DFT results

* HfAlB4 in Pmmm: optB88-vdW (remark: doubtful: it includes the strain energy of another functional's geometry) mixing energy relative to HfB2 and AlB2 in the P6/mmm structure 87.46 meV/atom